Simulation summary

According to r2SCAN+D4, neutral antisite Sb on the P sublattice (Sb_P) in Al3As2InPSb (Amm2) (supercell of 32 atoms) has a density of states N(E) averaged over approximately E_F ± 0.4 eV of 0.346 states/eV per atom.

According to r2SCAN, C3NbV2 (P-3m1) has a density of states N(E) averaged over approximately E_F ± 0.4 eV of 0.500 states/eV per atom.

At the PBE level, a neutral O vacancy in BaTa3O6 (Cm) (30-atom cell) shows a density of states N(E) averaged over approximately E_F ± 0.4 eV of 0.363 states/eV per atom.

At the PBEsol level, neutral antisite W on the Al sublattice (W_Al) in AlNW2 (P6_3/mmc) (supercell of 32 atoms) shows a density of states N(E) averaged over approximately E_F ± 0.4 eV of 0.613 states/eV per atom.